DFT results

* amorphous SiO2 with 4.1 Si-CH3 per nm², C atom (in a molecule with no bond to the surface; bonded to H, 2 C and Hf; one of 8 alike) of intact adsorbed Hf(MeCp)2Me(OMe), coverage 0.69 per nm²: r²SCAN ΔSCF on r²SCAN+rVV10 geometries (remark: its lab check passed, but had no case like this; one small patch, and a learned potential made the glass) C 1s core-electron binding energy (CEBE) from the adsorbate-free substrate's vacuum level on a scale anchored to one measured line 288.84 eV
* (0001) face of ruthenium with 25% of its hcp hollows filled by oxygen in a 2×2 superstructure, C atom (bonded to H, O and C) of intact adsorbed MeCHO, coverage 0.99 per nm²: PBEsol ΔSCF on r²SCAN+rVV10 geometries C 1s BE (vs. E_F, one-point calibration to experiment) 285.53 eV
* a-Al2O3 functionalized with OH at 7.2 groups/nm², C atom (bonded to 3 F and C; one of 2 alike) of intact adsorbed hexafluoroacetylacetone (enol), coverage 0.90 per nm²: PBEsol ΔSCF on r²SCAN+rVV10 geometries (remark: its lab check passed, but had no case like this; one small patch, and a learned potential made the glass; the surface is metastable, as it has a lower form; less sure, as electrons probably drifted into a level that the hole pulls down) C 1s core-electron binding energy (CEBE) from the adsorbate-free substrate's vacuum level on a scale anchored to one measured line 297.66 eV
* p(2×1)-O/Mo(110) (0.5 ML, threefold hollow), C atom (bonded to O and Ru, and to 2 Mo of the surface) of intact adsorbed tricarbonyl(2,3-dimethylbutadiene)ruthenium, coverage 0.89 per nm²: r²SCAN ΔSCF on r²SCAN+rVV10 geometries (remark: its lab check passed, but had no case like this; at best metastable, as a reacted form is lower) C 1s BE (vs. E_F, one-point calibration to experiment) 284.68 eV
* Si(111), with one H on each top Si atom, C atom (in C5H3F6O2; bonded to H, O and 2 C) of reacted hexafluoroacetylacetone (enol) (turned into C5H3F6O2 (with H from the slab, on Si)), coverage 0.87 per nm²: HSE06 ΔSCF on r²SCAN+rVV10 geometries (remark: its lab check passed, but had no case like this; other products may be lower) C 1s core-electron binding energy (CEBE) from the adsorbate-free substrate's vacuum level on a scale anchored to one measured line 292.06 eV
* a-InGaZnO4 functionalized with OH at 6.9 groups/nm², C atom (bonded to 3 H and C; one of 3 alike) of intact adsorbed AlEt3, coverage 0.86 per nm²: r²SCAN ΔSCF on r²SCAN+rVV10 geometries (remark: its lab check passed, but had no case like this; one small patch, and a learned potential made the glass; the surface is metastable, as it has a lower form; at best metastable, as a reacted form is lower) C 1s core-electron binding energy (CEBE) from the adsorbate-free substrate's vacuum level on a scale anchored to one measured line 289.07 eV
* OH-terminated m-HfO2(-111) (terminal OH: 2.3 nm⁻², bridging OH: 2.3 nm⁻²), C atom (in C3H5O2; bonded to 2 H and 2 C) of reacted EtCOOH (split into C3H5O2 (on Hf) and H (on O)), coverage 0.76 per nm²: HSE06 ΔSCF on r²SCAN+rVV10 geometries (remark: its lab check passed, but had no case like this; other products may be lower) C 1s core-electron binding energy (CEBE) from the adsorbate-free substrate's vacuum level on a scale anchored to one measured line 290.66 eV
* gaseous (1,3-cyclohexadiene)(methylcyclopentadienyl)iridium (Ir(MeCp)(chd)), C atom (bonded to 2 H and 2 C; one of 2 alike), isolated molecule: r²SCAN ΔSCF on r²SCAN+rVV10 geometries (remark: its lab check passed, but lacked some of these elements) E_B(C 1s) (E_vac = 0, calibrated to one experimental line) 289.83 eV, shift in C 1s core ionisation energy relative to carbon attached to 4 H in CH4 gas -1.01 eV, initial-state contribution to the C 1s core-level shift relative to C bonded to 4 H in gas-phase CH4 0.17 eV, final-state contribution to the C 1s core-level shift relative to C bonded to 4 H in gas-phase CH4 -1.18 eV